| Formula | Space group | Case | Functional | Remark | Result |
|---|---|---|---|---|---|
| MoCo3Al2 | P4/mmm | - | HSE06 | - | density of states within about 0.2 eV of the Fermi level 0.183 states/eV per atom |
| SnSi3C | Imm2 | (010) surface, 3.8 Å film | HSE06 | - | density of states within about 0.2 eV of the Fermi level 0.151 states/eV per atom |
| MnBSi | P21/m | (010) surface, 4.3 Å film | PBEsol+SOC | - | density of states within about 0.2 eV of the Fermi level 0.497 states/eV per atom; largest spin moment on one atom 2.147 μB; largest orbital moment on one atom, in size 0.023 μB |
| ordered Zr$_{2.5}$Ti$_{0.5}$Zn$_2$(110) surface | No. 123 | 9.2 Å thin film | optB88-vdW | - | density of states within about 0.2 eV of the Fermi level 0.994 states/eV per atom |
| V$_4$NiGa(100) surface | No. 65 | 7.8 Å thin film | LDA | - | density of states within about 0.2 eV of the Fermi level 1.084 states/eV per atom |
| Y$_2$Pt$_2$In(100) surface | No. 127 | 3.8 Å thin film | SCAN+rVV10 | doubtful | density of states within about 0.2 eV of the Fermi level 0.919 states/eV per atom |
| V$_4$C$_2$PS | No. 187 | - | HSE06 | - | density of states within about 0.2 eV of the Fermi level 0.399 states/eV per atom |
| Bi$_3$Sb$_2$Te$_2$(110) surface | No. 12 | 8.5 Å thin film | r2SCAN | - | density of states within about 0.2 eV of the Fermi level 0.340 states/eV per atom |
| PdAg2 | I4/mmm | - | WC | - | density of states within about 0.2 eV of the Fermi level 0.355 states/eV per atom; mean Fermi velocity 8.803 10⁵ m/s |
| Y$_2$ZnGa$_3$(11-20) surface | No. 156 | 4.3 Å thin film | HSE06 | - | density of states within about 0.2 eV of the Fermi level 0.498 states/eV per atom |
| MnNi$_5$(10-10) surface | No. 189 | 3.7 Å thin film | PBEsol | - | density of states within about 0.2 eV of the Fermi level 1.434 states/eV per atom; spin polarisation near the Fermi level -45.73 %; largest spin moment on one atom 3.139 μB |
| TiTaNbRh | P4mm | - | HSE06 | - | density of states within about 0.2 eV of the Fermi level 0.440 states/eV per atom; mean Fermi velocity 5.919 10⁵ m/s |